DFT results

Compound, Symmetry, Theory, Remark, Magnetic moment per atom [μ_B/atom]
SnTa3C2S2, "R-3m, no. 166", r2SCAN, -, 0.0
CuI, "Cmcm, no. 63", optB86b-vdW, -, 0.0
Hf2Si3S, "Cmcm, no. 63", r2SCAN, -, 0.0
Ba2PdGe, P21/m, r2SCAN, -, 0.0
Al3AsS3, "C2221, no. 20", r2SCAN+rVV10, -, 0.0
W7Se2S28, P1, HSE06+D3, -, 0.0
CuNi7Ge4, "Pm, no. 6", r2SCAN, -, 0.0
Ti8Si16O47Se, "P1, no. 1", r2SCANh, -, 0.0
SnTi8Mg31N32, "P1, no. 1", r2SCANh, -, 0.0
ZrTiMo2O10, P-1, r2SCAN+rVV10, -, 0.0
GaSnI3, R-3, r2SCAN+rVV10, -, 0.0
Zn2MgO3, "P21/c, no. 14", r2SCAN, -, 0.0
Tl2TeO3, "P-1, no. 2", r2SCAN, -, 0.0
Ta2HfC3, "P63mc, no. 186", r2SCAN, -, 0.0
SbCNS3F6, "P-1, no. 2", r2SCAN+rVV10, the magnetic order is undecided, 0.1
Sc2P3N7, "P-421m, no. 113", r2SCAN, -, 0.0
Ni2Ir3Zn3, Amm2, r2SCAN, the magnetic order is undecided, 0.1
Pt3YLi2, "P6/mmm, no. 191", r2SCAN, -, 0.0
Mg9Sb2Te6, P-42m, r2SCAN+rVV10, -, 0.0
BeSiP2, I-42d, HSE06+D3, -, 0.0
Cd3TeSe2, Imm2, HSE06, -, 0.0
AlCu2LaS4, "P3121, no. 152", r2SCAN+rVV10, -, 0.0
Mo6Sc2BiLiO24, "P21, no. 4", r2SCAN, -, 0.0
Ta3O6N, "Cc, no. 9", r2SCAN+rVV10, -, 0.0